orthorhombic Cu3 Pt3 Si2 (Pmmm) by PET-OMat-S (machine-learned potential) → min. optical phonon freq. at Γ (imag. as negative) -44.90 cm^-1